SnGeSi$_{6}$ (P$\bar{4}$2m), point defect In$_{Sn}$, 1 of 4 replaced by GGA-PBEsol -> lattice constant a 5.590 Å, lattice constant c 5.606 Å, mean distance from the doped site to its 4 nearest neighbours 2.513 Å, change in volume per atom -0.057 %
LiH$_{2}$N (C2), point defect Zn$_{Li}$ (4-fold site), 1 of 8 replaced by GGA-PBEsol -> lattice constant a 7.311 Å, lattice constant b 10.19 Å, lattice constant c 5.154 Å, mean distance from the doped site to its 4 nearest neighbours 2.041 Å, change in volume per atom 11.19 %
MgCdZn$_{4}$O$_{6}$ (P3m1) by GGA-PBEsol -> lattice constant a 3.261 Å, lattice constant c 16.21 Å
HfNb$_{2}$CN$_{2}$ (Immm) by GGA-PBEsol -> lattice constant a 3.145 Å, lattice constant b 4.465 Å, lattice constant c 9.407 Å, density 10.16 g/cm³, mean distance to the nearest neighbour 2.197 Å, shortest distance between two atoms 2.174 Å
BiSbSeTe$_{2}$ (C2/m), point defect Br$_{Te}$ (next to 1 Bi and 2 Sb), 25% Br-doped by r2SCAN+D3(BJ) -> lattice constant a 19.96 Å, lattice constant b 4.500 Å, lattice constant c 7.248 Å, mean distance from the doped site to its 3 nearest neighbours 3.135 Å, change in volume per atom 0.788 %
Sn$_{3}$S$_{2}$Se$_{4}$ (Cm) by r2SCAN+D3(BJ) -> lattice constant a 13.91 Å, lattice constant b 3.772 Å, lattice constant c 8.970 Å, density 5.387 g/cm³, mean distance to the nearest neighbour 2.640 Å, β of the conventional cell 105.3 °
InAlN$_{2}$ (R$\bar{3}$m) by GGA-PBE -> lattice constant a 3.102 Å, lattice constant c 15.40 Å, density 6.591 g/cm³, mean distance to the nearest neighbour 2.158 Å, shortest distance between two atoms 2.108 Å
GeSiN2O (P21) by GGA-PBEsol -> lattice constant a 5.372 Å, lattice constant b 4.987 Å, lattice constant c 5.390 Å, density 3.726 g/cm³, mean distance to the nearest neighbour 1.699 Å, β of the conventional cell 116.7 °
MgCu$_{2}$TiO$_{4}$ (C2/m) by GGA-PBE -> lattice constant a 11.61 Å, lattice constant b 3.059 Å, lattice constant c 5.329 Å, density 4.682 g/cm³, mean distance to the nearest neighbour 1.887 Å, β of the conventional cell 99.22 °
gallium telluride (GaTe), two-dimensional crystal by r²SCAN -> lattice constant a 4.097 Å, lattice constant b 23.63 Å, mean distance to the nearest neighbour 2.547 Å, height between the outermost atoms 5.389 Å, mean distance from Te to its 3 nearest neighbours 2.675 Å
Ta$_{3}$B$_{2}$Al (C2/m) by LDA -> lattice constant a 5.512 Å, lattice constant b 3.180 Å, lattice constant c 9.442 Å, density 11.87 g/cm³, mean distance to the nearest neighbour 2.315 Å, mean distance from Al to its 6 nearest neighbours 2.852 Å
Mo$_{4}$S$_{5}$Se$_{3}$ (P3m1), point defect Bi$_{Se}$ (site 2 of 3), 1 of 9 replaced by PBE+D3(BJ) -> lattice constant a 3.190 Å, lattice constant c 25.04 Å, mean distance from the doped site to its 3 nearest neighbours 2.887 Å, change in volume per atom 1.214 %
zirconium titanate (ZrTiO$_{4}$) (P2$_{1}$/m) by GGA-PBEsol -> lattice constant a 6.194 Å, lattice constant b 3.849 Å, lattice constant c 9.369 Å
sodium iodide (NaI) (Fm$\bar{3}$m), point defect Li$_{Na}$, 1 of 16 replaced by GGA-PBEsol -> lattice constant a 6.379 Å, mean distance from the doped site to its 6 nearest neighbours 3.079 Å, change in volume per atom -1.291 %
TiSnPtSe$_{6}$ (P3m1), point defect As$_{Se}$ (site 1 of 6), 1 of 24 replaced by PBE+D3(BJ) -> lattice constant a 3.717 Å, lattice constant c 16.54 Å, mean distance from the doped site to its 3 nearest neighbours 2.667 Å, change in volume per atom -1.055 %
Ga2Al3AsSb4 (R3m) by GGA-PBEsol -> lattice constant a 4.279 Å, lattice constant c 52.47 Å, density 4.685 g/cm³, mean distance to the nearest neighbour 2.595 Å, shortest distance between two atoms 2.467 Å